DFT results

[r2SCAN+rVV10] Ta3NbRh4In2 in Amm2, orthorhombic (remark: doubtful: it includes the strain energy of another functional's geometry): mixing enthalpy with respect to I4/mmm Ta2Rh2In and I4/mmm Nb2Rh2In = 1.796 meV/atom